Computed values

According to r2SCAN meta-GGA, the Al_Cu-H_i pair in Cu (space group Fm3̄m, cubic) (108-site supercell, 2.03 Å apart, sharing 4 host neighbours, H beside 5 Cu) (remark: not checked against measurements) has a binding energy (positive for attraction) of -0.204 eV.